compound  case  method  remark  segregation energy at the most stable site, relative to the most stable site in bulk Mo (negative = bound) [eV]
Ru at the Σ3 (111)[1-10] symmetric tilt grain boundary in bcc Mo  1.45 solute atoms per nm²  RPBE  the same calculation in r2SCAN missed its lab check  -1.08